| crystal | space group | theory | resistivity–mean free path product along the worst axis [×10⁻¹⁶ Ω m²] |
|---|---|---|---|
| Sc2Rh2Zn | Immm | r²SCAN | 20.9 |